r2SCAN run on OsTiP (P-62m), at the r2SCAN equilibrium geometry finished: mean Fermi velocity = 2.47 ×10⁵ m/s
r²SCAN with spin–orbit coupling run on Pt2YB (P6222), at the r2SCAN equilibrium geometry finished: mean Fermi velocity = 2.93 ×10⁵ m/s